DD-PBE0 on HSE06 geometries gives the Zr$_{La}$–V$_{O}$ center in hexagonal La$_2$O$_3$ (charge -2, spin 3/2, on the O site with 4 La at a mean 2.39 Å, about C3v symmetry, nucleus: La with 6 O at 2.39 to 2.99 Å, with the most spin, mean of 3 alike) (remark: hardly checked against measurements for such a metal; the orbital term is left out, and may be large; the isotropic part lacks core polarization) an isotropic HFCC for lanthanum-139 of 62.6 MHz and an anisotropic ¹³⁹La hyperfine coupling constant b (A∥ = a + 2b) of 5.74 MHz.